Calculated properties

| Crystal | Symmetry | Functional | Result |
|---|---|---|---|
| Ba-Ga-Al-Pb compound Ba5Ga2Al3Pb | P-6m2 | DFT-r2SCAN | wavelength (dip in reflectance) 500 nm; reflectance (dip in reflectance) 46 % |
| YCu2Au4 | I4/mmm | DFT-r2SCAN | mean Bader charge (Y) 1.89 e; mean Bader charge (Cu) 0.29 e; mean Bader charge (Au) -0.62 e |
| C26H39Cl2N2O4Sc | C2 | r2SCAN+rVV10 | hole mass (along b) 17 m_e; hole mass (along a) 28 m_e |
| Rh-Cu-Zn compound RhCuZn4 | Cmcm | DFT-r2SCAN | colour CIELAB (L*) 78; colour CIELAB (a*) 4; colour CIELAB (b*) 4; colour CIELAB (C*) 5 |